Task: estimate the ωB97X-D3(BJ) result for the product complex for the gas-phase ligand-exchange reaction TiBr4 + Zn(C2H5)2 → Ti(C2H5)Br3 + Zn(C2H5)Br (singlet).
Answer: Mayer bond order (MBO) of the additional Br–Zn bond linking the reactants 0.55 and Hirshfeld charge of the first reactant fragment -0.25 e